First-principles data

* amorphous mixed oxide of indium, gallium and zinc in the atomic proportions 2:1:3, O atom (bonded to 3 In and 1 Zn; 3.37 Å from the defect) at interstitial H (charge -1; as H on metal; nearest metals Zn at 1.7 Å, Ga at 1.8 Å, In at 2.6 Å, Ga at 3.0 Å and Zn at 3.0 Å): DFT (r2SCAN) (remark: such values missed their lab check; a learned potential made the glass; usually not the lowest form at this charge; the sign means little, as η is near 1) ¹⁷O quadrupolar coupling constant C_Q -2.09 MHz, asymmetry parameter of the nuclear quadrupole interaction 0.96